First-principles data

PET-OMat-S (machine-learned potential) predicts that Mg2STe6Zn5 in R3m has a volume of 29.5 A^3/atom.
mBEEF gives Ga2Al2P3Sb in R3m a formation enthalpy of -0.44 eV per atom.
AM05 predicts that Hf2N3W2 in Imm2 has a density of electronic states g(E) within roughly 0.2 eV on either side of the Fermi level of 0.474 states/eV per atom.
HSE predicts that ordered Ca2Sb0.5As0.5 in P4/mmm has a bulk modulus K of 39 GPa.
LDA predicts that InOSc2Zr in P4/mmm has a density of electronic states g(E) within roughly 0.4 eV on either side of the Fermi level of 0.735 states/eV per atom.
PET-MAD-S 1.6+D3(BJ) (machine-learned potential) gives AtCl3 in Cmc21 (+3.6% [100]/[001] shear strain) (remark: doubtful: it relaxed to a cell whose proportions differ from the given one's by over 8%) an elastic strain energy of 0.452 meV/atom and a shear stress τ of 0.118 GPa.
r²SCAN gives Ag2F7NaTi in Cm (remark: doubtful: the cell and its end members may not have kept one structure) an enthalpy of mixing ΔH_mix from the R3m end members Ag3TiF7 and Na3TiF7 of 0.920 meV/atom.
HSE gives CdHg5Se2Te4 in C2 (remark: doubtful: it includes the strain energy of another functional's geometry) an enthalpy of mixing ΔH_mix from the I-4m2 end members Hg3SeTe2 and Cd3SeTe2 of 1.400 meV/atom.